Computed values

Y4N2BrCl5 (space group Cm)
functional: TPSS
remark: doubtful: it includes the strain energy of another functional's geometry
enthalpy of mixing ΔH_mix from the C2/m end members Y2NCl3 and Y2NBr3: -0.900 meV per atom